First-principles data

Formula, Case, Theory, Remark, Result
Pt(001)/P4mm-BaTiO₃(001)/Pt(001) junction in short circuit, "17 cation planes thick, ending in TiO2, fcc Pt strained to fit the film, abrupt single-domain model, with Hf in place of all the outermost cations at its top interface, polarized toward the top interface, reached by spontaneous reversal from the opposite polarity, at the interface that the polarization points toward", r2SCAN+rVV10, not checked against measurements, "vertical distance between the outermost film cations and the electrode's surface plane 2.15 Å; corrugation of the electrode plane nearest the film 0.00 Å; net charge of the nearer electrode half by Bader partitioning, normalised to interface area -2.00 e/nm²; mean O Bader charge (outermost O sites of the film) -1.24 e; max. height of film O above the film's terminating cation layer -0.34 Å"
short-circuited Ir(111)/Hf₀.₅Zr₀.₅O₂(111)/Ir(111) capacitor with the film in the ferroelectric Pca2_1 phase, "6 cation planes thick, ordered alloy, fcc Ir strained to fit the film, abrupt single-domain model, polarization counted from cubic fluorite, with 1/2 F added for each outermost cation at its top interface, polarized toward the top interface, at the interface that the polarization points away from", r2SCAN+rVV10, not checked against measurements, "vertical distance between the outermost film cations and the electrode's surface plane 2.96 Å; corrugation of the electrode plane nearest the film 0.14 Å; net charge of the nearer electrode half by Bader partitioning, normalised to interface area 0.79 e/nm²; mean O Bader charge (outermost O sites of the film) -1.21 e; max. height of film O above the film's terminating cation layer 1.03 Å"
a shorted capacitor of wurtzite Al0.67Sc0.33N (0001) on Pt(111) and under Hf-ended HfN(111), "8 cation planes thick, ordered alloy with zigzag chains of the rarer cation, fcc Pt and rock-salt HfN strained to fit the film, abrupt single-domain model, polarized away from the top interface, at the interface that the polarization points toward", r2SCAN+rVV10, not checked against measurements, "vertical distance between the outermost film cations and the electrode's surface plane 2.41 Å; corrugation of the electrode plane nearest the film 0.09 Å; net charge of the nearer electrode half by Bader partitioning, normalised to interface area -5.40 e/nm²; mean N Bader charge (outermost N sites of the film) -2.18 e; max. height of film N above the film's terminating cation layer -0.50 Å"
Pd(001) top electrode / P4mm PbTiO₃(001) / SrO-terminated SrRuO₃(001) bottom electrode stack under short-circuit conditions, "17 cation planes thick, ending in TiO2, cubic perovskite SrRuO3 and fcc Pd strained to fit the film, abrupt single-domain model, polarized away from the top interface, at the interface that the polarization points toward", r2SCAN+rVV10, not checked against measurements, "vertical distance between the outermost film cations and the electrode's surface plane 1.94 Å; corrugation of the electrode plane nearest the film 0.27 Å; net charge of the nearer electrode half by Bader partitioning, normalised to interface area -0.24 e/nm²; mean O Bader charge (outermost O sites of the film) -1.29 e; max. height of film O above the film's terminating cation layer -0.19 Å"
Pt(001)/P4mm-PbTiO₃(001)/Pt(001) junction in short circuit, "17 cation planes thick, ending in PbO, fcc Pt strained to fit the film, abrupt single-domain model, with Ba in place of all the outermost cations at its top interface, polarized toward the top interface, at the interface that the polarization points away from", r2SCAN+rVV10, not checked against measurements, "vertical distance between the outermost film cations and the electrode's surface plane 2.57 Å; corrugation of the electrode plane nearest the film 0.31 Å; net charge of the nearer electrode half by Bader partitioning, normalised to interface area 0.64 e/nm²; mean O Bader charge (outermost O sites of the film) -1.09 e; max. height of film O above the film's terminating cation layer 0.40 Å"
shorted thin-film capacitor of wurtzite-structured Zn₀.₆₇Mg₀.₃₃O(0001) with N-terminated VN(111) as top and bottom electrodes, "ordered-alloy slab of 8 cation planes, minority cations forming zigzag chains, NaCl-structure VN strained to fit the slab, abrupt single-domain approximation, interface where the polarization points out of the slab", r2SCAN+rVV10, not checked against measurements; an electrode reconstructed, "vertical distance between the outermost film cations and the electrode's surface plane 1.94 Å; corrugation of the electrode plane nearest the film 0.04 Å; net charge of the nearer electrode half by Bader partitioning, normalised to interface area -4.05 e/nm²; mean O Bader charge (outermost O sites of the film) -1.37 e; max. height of film O above the film's terminating cation layer -0.64 Å"
shorted thin-film capacitor of wurtzite-structured Al₀.₇₅Y₀.₂₅N(0001) with Zr-terminated ZrN(111) as top and bottom electrodes, "interface with P oriented away from the electrode, 8 cation planes in the film, ordered zigzag chains of minority cations, film's in-plane lattice imposed on NaCl-type ZrN, abrupt monodomain model", r2SCAN+rVV10, not checked against measurements, "vertical distance between the outermost film cations and the electrode's surface plane 2.38 Å; corrugation of the electrode plane nearest the film 0.02 Å; net charge of the nearer electrode half by Bader partitioning, normalised to interface area 7.13 e/nm²; mean N Bader charge (outermost N sites of the film) -2.27 e; max. height of film N above the film's terminating cation layer 0.79 Å"
a shorted capacitor of polar (Pca21) ZrO2 (111) between Re(0001) electrodes, "6 cation planes thick, hcp Re strained to fit the film, abrupt single-domain model, polarization counted from cubic fluorite, at the interface that the polarization points away from", r2SCAN+rVV10, not checked against measurements, "vertical distance between the outermost film cations and the electrode's surface plane 2.93 Å; corrugation of the electrode plane nearest the film 0.20 Å; net charge of the nearer electrode half by Bader partitioning, normalised to interface area 1.53 e/nm²; mean O Bader charge (outermost O sites of the film) -1.27 e; max. height of film O above the film's terminating cation layer 0.94 Å"